{"compound": "LaScCu4", "space_group": "P6/mmm", "system": "(10-10) surface, 3.7 Å film", "method": "GGA-PBEsol", "WF [eV]": 4.38}
{"compound": "TaW2S4Se2", "system": "sheet", "method": "GGA-PBEsol", "remark": "doubtful", "WF [eV]": 5.37}
{"compound": "Mg4Pt2GaGe", "system": "(11-20) film, about 11 Å thick (on the ordered crystal's own axes), with Ag for the outermost Mg", "method": "HSE", "WF [eV]": 4.61}
{"compound": "Au2SnSb", "space_group": "R-3m", "system": "(11-20) surface, 4.1 Å film", "method": "r²SCAN", "WF [eV]": 4.30}
{"compound": "(10-10) Ca2Pd3Sb surface", "space_group": "P6_3/mmc", "system": "14.5-Å-thick slab", "method": "r2SCAN+SOC", "WF [eV]": 2.94}
{"compound": "La2CoPtGe4", "space_group": "Amm2", "system": "(010) surface, 8.6 Å film", "method": "HSE", "WF [eV]": 3.73}
{"compound": "CoSn2", "system": "(100) film, about 13 Å thick, with Sc for the outermost Sn", "method": "DFT-LDA", "WF [eV]": 2.58}
{"compound": "(10-10) HfCu2Al surface", "space_group": "P6_3/mmc", "system": "7.2-Å-thick slab", "method": "BEEF-vdW", "WF [eV]": 4.19}
{"compound": "(100) UIrSi3 surface", "space_group": "I4mm", "system": "4.1-Å-thick slab", "method": "r²SCAN", "remark": "doubtful", "WF [eV]": 4.57}
{"compound": "NbPdZn2", "system": "(110)-oriented film, ~8 Å thick, indexed on the ordered crystal's axes", "method": "BLYP", "WF [eV]": 3.61}
{"compound": "(001) CaPtSi surface", "space_group": "P2_13", "system": "6.3-Å-thick slab", "method": "r2SCAN+SOC", "WF [eV]": 3.84}
{"compound": "Ta3B2", "system": "(101)-oriented film, thickness: approx. 9 Å", "method": "r²SCAN", "WF [eV]": 3.91}
{"compound": "NbW2S5Te", "space_group": "Cm", "system": "nanosheet, 1 layer thick", "method": "HSE06+D3(BJ)", "remark": "doubtful", "WF [eV]": 5.44}
{"compound": "Ba2TaAs3", "system": "(100) film, about 13 Å thick (on the ordered crystal's own axes), with Bi for the outermost As", "method": "GGA-PBEsol", "WF [eV]": 2.69}
{"compound": "(010) Zr2RhAu6 surface", "space_group": "C2/m", "system": "5.8-Å-thick slab", "method": "r²SCAN", "WF [eV]": 4.58}
{"compound": "(100) YbCuAs2 surface", "space_group": "P4/nmm", "system": "5.8-Å-thick slab", "method": "HSEsol", "WF [eV]": 4.73}